Calculated properties

trigonal Al4ZrC4 (No. 164) (+4.5% shear strain between [11-20] and [0001]) was studied in r2SCAN, where its D(E) averaged from about 0.4 eV below to about 0.4 eV above EF equals 0.103 states/eV per atom, its energy relative to the unstrained structure equals 9.269 meV per atom and its tangential stress equals 5.635 GPa.
Within PBEsol, hexagonal ZrCo6Ge3Si3 (No. 187) (+0.8% biaxial strain in the (0001) plane) (remark: doubtful: the average over energy may be far from the value at the Fermi level itself, and can even change the other way) is found to have a D(E) averaged from about 0.4 eV below to about 0.4 eV above EF of 0.691 states/eV per atom.
orthorhombic ScBa2Cu3O7 (No. 47) (at 8 GPa) was studied in r2SCAN, where its D(E) averaged from about 0.4 eV below to about 0.4 eV above EF equals 0.204 states/eV per atom.
Within PBE, Pb3HfNb2O9 (Cmmm) (+3% uniaxial strain along [010], other dimensions held) is found to have a D(E) averaged from about 0.4 eV below to about 0.4 eV above EF of 0.328 states/eV per atom, an energy relative to the unstrained structure of 8.773 meV per atom and an axial stress under uniaxial loading (tensile positive) of 6.821 GPa.
Within PBEsol, monoclinic SnSi5C3Ge3 (No. 6) is found to have a D(E) averaged from about 0.4 eV below to about 0.4 eV above EF of 0.229 states/eV per atom.
orthorhombic NbMoCN (No. 25) was studied in PBEsol, where its D(E) averaged from about 0.4 eV below to about 0.4 eV above EF equals 0.368 states/eV per atom.
monoclinic Zr4Hf3N7 (No. 12) (+3% biaxial strain in the (001) plane) was studied in LDA, where its D(E) averaged from about 0.4 eV below to about 0.4 eV above EF equals 0.307 states/eV per atom.
monoclinic ordered CoPdSi0.5Ge0.5 (No. 6) was studied in vdW-DF-cx, where its D(E) averaged from about 0.4 eV below to about 0.4 eV above EF equals 0.688 states/eV per atom, its spin polarisation of the electronic states near the Fermi level equals -32.54 % and its largest local magnetic moment (spin contribution) equals 0.687 μB.
trigonal ordered Sn0.75Si1.25GeC (No. 156) (at 2.5 GPa) was studied in PBEsol, where its D(E) averaged from about 0.4 eV below to about 0.4 eV above EF equals 0.210 states/eV per atom.
trigonal TaSiC2 (No. 156) (P3m1 order with 25% unlike pairs) was studied in TPSS, where its D(E) averaged from about 0.4 eV below to about 0.4 eV above EF equals 0.305 states/eV per atom.
Within PBE, trigonal TiMo3S5Te3 (No. 156) is found to have a D(E) averaged from about 0.4 eV below to about 0.4 eV above EF of 0.325 states/eV per atom, a largest local magnetic moment (spin contribution) of 0.001 μB and a spin polarisation of the electronic states near the Fermi level of 5.93 %.
trigonal Zr3CN2 (No. 164) was studied in PW91, where its D(E) averaged from about 0.4 eV below to about 0.4 eV above EF equals 0.275 states/eV per atom.
hexagonal Lu2Ni12P7 (No. 174) was studied in PBEsol, where its D(E) averaged from about 0.4 eV below to about 0.4 eV above EF equals 0.504 states/eV per atom.
Within PBE, orthorhombic Co3NiSi8 (No. 47) (+4.5% uniaxial strain along [100]) is found to have a D(E) averaged from about 0.4 eV below to about 0.4 eV above EF of 0.290 states/eV per atom and an axial stress under uniaxial loading (tensile positive) of 9.324 GPa.
ZrWC (Pm) was studied in PBEsol, where its D(E) averaged from about 0.4 eV below to about 0.4 eV above EF equals 0.463 states/eV per atom and its total energy with respect to the Ima2-ordered phase equals -20.52 meV per atom.
Within rev-vdW-DF2, MnVNP (Cc) (remark: doubtful: the average over energy may be far from the value at the Fermi level itself, and can even change the other way) is found to have a D(E) averaged from about 0.4 eV below to about 0.4 eV above EF of 0.787 states/eV per atom.
orthorhombic Fe2GaO4 (No. 74) (+1% biaxial strain in the (100) plane) was studied in WC (remark: doubtful), where its D(E) averaged from about 0.4 eV below to about 0.4 eV above EF equals 0.503 states/eV per atom and its spin polarisation of the electronic states near the Fermi level equals 1.95 %.
Within WC, hexagonal WMo6C7 (No. 187) (at 6 GPa) is found to have a D(E) averaged from about 0.4 eV below to about 0.4 eV above EF of 0.209 states/eV per atom.
monoclinic Ti8CN3 (No. 10) (at 6 GPa) was studied in r2SCAN, where its D(E) averaged from about 0.4 eV below to about 0.4 eV above EF equals 0.479 states/eV per atom.
Within vdW-DF, trigonal Zr2Nb4C3N3 (No. 156) is found to have a D(E) averaged from about 0.4 eV below to about 0.4 eV above EF of 0.316 states/eV per atom.
Within WC, orthorhombic RhCoAs (No. 62) is found to have a D(E) averaged from about 0.4 eV below to about 0.4 eV above EF of 0.848 states/eV per atom, a spin polarisation of the electronic states near the Fermi level of -21.04 % and a largest local magnetic moment (spin contribution) of 0.352 μB.
Within rev-vdW-DF2, monoclinic Hf4AgZnAl6 (No. 12) is found to have a D(E) averaged from about 0.4 eV below to about 0.4 eV above EF of 0.543 states/eV per atom.
Within PBE, monoclinic Ru3RhCo2Al6 (No. 8) (remark: doubtful) is found to have a D(E) averaged from about 0.4 eV below to about 0.4 eV above EF of 0.460 states/eV per atom.
orthorhombic TiTaGeSi3 (No. 21) was studied in PBEsol, where its D(E) averaged from about 0.4 eV below to about 0.4 eV above EF equals 0.298 states/eV per atom.
Within revPBE, rhombohedral IrCo (No. 166) is found to have a D(E) averaged from about 0.4 eV below to about 0.4 eV above EF of 1.296 states/eV per atom and a largest local magnetic moment (spin contribution) of 1.690 μB.
monoclinic Co6HfZr2Si6 (No. 12) was studied in r2SCAN, where its D(E) averaged from about 0.4 eV below to about 0.4 eV above EF equals 0.491 states/eV per atom.
Within PBE, tetragonal NbNi9Ga2 (No. 123) (+2% biaxial strain in the (001) plane, other dimensions held) (remark: doubtful: the average over energy may be far from the value at the Fermi level itself, and can even change the other way) is found to have a D(E) averaged from about 0.4 eV below to about 0.4 eV above EF of 0.567 states/eV per atom.
orthorhombic ordered Ta0.75Nb0.25S2 (No. 25) was studied in optB88-vdW (remark: doubtful), where its D(E) averaged from about 0.4 eV below to about 0.4 eV above EF equals 0.629 states/eV per atom.
trigonal Au5Ag6Sb3 (No. 156) was studied in PBEsol (remark: doubtful), where its D(E) averaged from about 0.4 eV below to about 0.4 eV above EF equals 0.334 states/eV per atom.
Within r2SCAN, trigonal ordered Al1.5In0.5NAs (No. 156) (P3m1 order with 22% unlike pairs) is found to have a D(E) averaged from about 0.4 eV below to about 0.4 eV above EF of 0.072 states/eV per atom.
Within BLYP, trigonal NbW2CN2 (No. 156) (at 4 GPa) is found to have a D(E) averaged from about 0.4 eV below to about 0.4 eV above EF of 0.514 states/eV per atom.
trigonal Hf3W3Zr2C4 (No. 156) (+3.6% biaxial strain in the (0001) plane, other dimensions held) was studied in PBEsol, where its D(E) averaged from about 0.4 eV below to about 0.4 eV above EF equals 0.715 states/eV per atom, its energy relative to the unstrained structure equals 46.22 meV per atom and its mean in-plane stress σ∥ (positive = tensile) equals 13.34 GPa.